[r2SCAN] orthorhombic HfIn2 (010) surface (Cmmm, no. 65), 6.7-Å-thick slab: average nearest-neighbour interatomic distance = 3.037 angstrom, film thickness t from the outermost nuclear positions = 5.073 angstrom, minimum interatomic distance = 2.969 angstrom
[r2SCAN+D3(BJ)] monoclinic SiSSe (P21/c, no. 14): volume = 25.0 A^3/atom
[vdW-DF2] orthorhombic Mg2Si (010) surface (Pnma, no. 62), 10.4-Å-thick slab: average DOS within approximately ±0.2 eV of the Fermi level = 0.217 states/eV per atom
[PBEsol+DMFT] rhombohedral MoPt15N32 (R-3, no. 148): highest long-lived on-site d-electron moment in the paramagnetic (PM) phase = 1.949 Bohr magnetons, largest unscreened (instantaneous) d-shell local moment = 2.353 Bohr magnetons
[MACE-MPA-0 (machine-learned potential)] cubic TiMnRuSi (F-43m, no. 216), C_i[0], 32-site supercell, all Δμ = 0 relative to the elemental phases: E_f = 1.84 eV
[LDA] rhombohedral La3Pt4 (R-3, no. 148), Pd_Pt (site 2 of 3), 1-in-16 replacement: average DOS within approximately ±0.4 eV of the Fermi level = 0.507 states/eV per atom
[PBEsol] tetragonal RuRhPt2Co2Al6 (I4mm, no. 107): volume = 12.9 A^3/atom
[HSE06] trigonal Rh2NiIn3 (10-10) surface (P-3m1, no. 164), 11.6-Å-thick slab: WF = 4.17 eV